Calculated properties

formula; symmetry; system; method; ionisation energy [eV]; experimental value
ilmenite-type magnesium metagermanate; No. 148; (0001)-oriented surface, 9.3 Å slab; r²SCAN; 5.85; -
aluminium nitride; No. 225; (110)-oriented surface, 10.1 Å slab; PBE+D4; 4.67; AlN (P63mc): ionisation energy = 9.5 eV (air-exposed epitaxial film, unchanged after sputter and anneal, synchrotron ARUPS)